HSE06 (relaxed in HSE06) predicts that O_i defect in amorphous In-Ga-Zn oxide, cation ratio In:Ga:Zn = 4:1:1 (at a site where it rests at charge 0 as a peroxide ion, with O bonded to In at 2.10 Å, In at 2.37 Å, and O bonded to In at 2.23 Å, In at 2.28 Å) (remark: a learned potential made the glass; not checked against measurements, and a related check on crystals missed; one site in one model) has a trap level Et − Ev (0/2-) of 1.40 eV.
ωB97M-V/C-PCM//B3LYP-D4 gives the aqueous cleavage of the In-O bond of In(OH)2(H2O)-OGa(OH)2(H2O) (a cluster model of an oxide of In, Ga, Zn or Sn, such as IGZO or ITO) by F⁻ (3 further explicit waters, etchant at 1 mol/L, a path on which the metal first binds the new group) (remark: this method missed its lab check; the metal has fewer neighbors than in many solids, so may react far more easily than its film; the metal may hold too few waters; ωB97M-V's barriers on metals are below measured ones; forms with a further bridge, which can be much lower, were left out) a ΔG‡ at 25 °C (maximum rise in G from the reactants or any prior minimum) of 34.0 kJ mol⁻¹ and a per-bond log10 TST rate (rate in s⁻¹) for 1 M etchant at T = 25 °C of 6.8.
LDA predicts that Mg,O-codoped wurtzite AlN with 4.17% of the cation sites occupied by Mg and 4.17% of the anion sites by O (stress-free, one quasi-random Al46Mg2N46O2 cell) has a piezoelectrically stiffened longitudinal sound velocity along the c axis of 10.77 km s⁻¹.
r2SCAN predicts that an oxygen self-interstitial (Oᵢ) in monoclinic ZrO₂ (charge -2, atom: O with 3 Zr at 2.09 to 2.20 Å and 5 O at 2.36 to 2.62 Å, part of the defect) has a QTAIM atomic charge of O in the ground state of -1.27 e.
r2SCAN+rVV10//rev-vdW-DF2 gives Al(iPr-amd)Cl₂* → AlCl₂* + iPr-amd* on Al/Co-terminated CoAl(110) (iPr-amd: N,N'-diisopropylacetamidinate) (remark: the same calculation in rev-vdW-DF2 missed its lab check; the slab's lower magnetic state isn't used) a transition-state energy relative to the gas-phase reactant of -1.76 eV.
r2SCAN-D4/SMD//B3LYP-D4 with no outer waters gives the aqueous conversion of [Ge(H2O)4]²⁺ (distorted seesaw, singlet) to [Ge(H2O)5]²⁺ (square pyramidal, singlet) (balanced by liquid water) (remark: not checked against measurements) a ΔG⦵ at 25 °C of 7.6 kJ mol⁻¹.
PBE0-D3(BJ)//ωB97X-D3(BJ) gives the fragmentation of gaseous Sn(SiH₃)₃ into Sn(SiH₃)₂ and SiH₃⁻ upon electron capture (remark: not checked against measurements) a 0 K thermochemical threshold energy of 0.69 eV.
HSE06 ΔSCF gives an O atom (bonded to 2 Si at 1.66 to 1.68 Å with an angle of 120°; 1.5 Å from the defect's centre; 0.3 Å into the Si from the interface) at a Si vacancy (charge 0; 1.0 Å into the Si from the interface) in a stack of Si(110) with an overlayer of SiO₂ (remark: atoms' shifts narrowly missed their lab check; one small model of the interface; atoms move off their sites; includes this model's interface dipole) an EB − ⟨EB⟩ for O 1s (average taken inside the amorphous SiO₂ without the defect) of -0.86 eV.
HSE06 predicts that a pair made of a silicon vacancy and carbon at a substitutional site (V_{Si}–C_{Si}) in Si-I (in its lowest form at each charge) (remark: the spin is unsure) has a CTL (+1/0) referenced to the valence band edge, cell volume changed hydrostatically by -1.5% of 0.159 eV, a CTL (+1/0) referenced to the valence band edge, cell volume changed hydrostatically by +1.5% of 0.265 eV, a thermodynamic transition level +1/0 above the valence band edge for +2% biaxial strain on (001), in the most stable defect orientation of 0.061 eV and a (+1/0) charge transition level above the VBM at +1% strain under uniaxial stress along [110], most favorable defect orientation of 0.184 eV.
r2SCAN+rVV10 gives ethanethiol adsorbed on clean RuAl(110) (coverage 1.00 per nm², intact) (remark: at best metastable, as a reacted form is lower in r2SCAN+rVV10) a net Bader charge of the adsorbate of -0.06 e and a work function shift upon adsorption of -0.98 eV.
binary-encounter-Bethe (BEB) theory on Hartree-Fock orbitals with an ωB97M-V threshold gives gaseous Bi(OMe) (name: methoxobismuth) (remark: not checked against measurements) a maximum total electron-impact ionization cross section of 9.13 Å² and an electron energy at the peak of the ionisation cross section of 66 eV.
HSE06 on r2SCAN geometries predicts that a Zn atom (bonded to 4 O; 3.79 Å from the defect) at an O vacancy holding one H (charge -1; as H on metal; the missing O was bonded to 1 In, 1 Ga and 2 Zn; nearest metals Ga at 1.7 Å, Zn at 1.9 Å, In at 2.4 Å, Zn at 2.5 Å and Ga at 3.5 Å) in a-InGaZnO₄ obtained at a quenching rate of 3 K ps⁻¹ (remark: such values missed their lab check; a learned potential made the glass; it may ionize in a larger cell; metals trap two of the electrons, and in HSE06 such forms are almost never as stable as charge +1; the sign means little, as η is near 1) has a QCC C_Q for Zn-67 of -30.8 MHz.
r2SCAN predicts that a pair made of a hydrogen interstitial and a silicon substitutional on gallium (Hᵢ–Si_{Ga}) in CuAu-type In₀.₅Ga₀.₅As (an ordered alloy, in its lowest form at each charge) (remark: not checked against measurements) has a relaxation volume ΔV_rel of the 0 charge state of -0.4 Å3, a dE_f/dε for biaxial strain in the (001) plane, tension positive, q = 0 of -3 meV/%, a formation energy change per unit tensile strain under uniaxial stress along [100] (tetragonal axes), lowest value over orientations, q = 0 of -3 meV/% and a formation energy change per unit tensile strain under uniaxial stress along [100] (tetragonal axes), highest value over orientations, q = 0 of 0 meV/%.
r2SCAN+rVV10 gives the reaction O-HfCl3* + H2O → O-HfCl2(OH)* + HCl (co-reactant's ligand exchange; following O-H* + HfCl4 → O-HfCl3* + HCl; the grafted Hf is bonded to two O and one OH of the surface) on hydroxylated m-HfO₂(1̄11) with 2.3 terminal and 2.3 bridging OH groups per nm² (1.31 nm² cell) a bond distance of the new Hf-O bond in the product state of 2.08 angstrom.
detailed balance with unit sticking on rev-vdW-DF2 predicts that CH₃NCCH₂ on the Al/Sc-terminated (111) surface of Al₃Sc (remark: this method missed its lab check on binding energies) has a lg(k_des/s⁻¹) at T = 200 °C of -7.8, a lg(k_des/s⁻¹) at T = 300 °C of -3.2 and a lg(k_des/s⁻¹) at T = 400 °C of 0.0.
PBE0-D3(BJ) predicts that the gas-phase reaction MgCl → Mg + Cl has a Mg-Cl bond length to the leaving ligand in the reactant of 2.211 angstrom, a cumulative Wiberg-Mayer bond order of the leaving ligand to the remaining fragment of 0.33, a relaxed force constant of the dissociating bond of 173 N/m, a net charge on the dissociating ligand in the undissociated reactant from Bader analysis of -0.87 e and an unrelaxed electronic dissociation energy of 325 kJ mol⁻¹.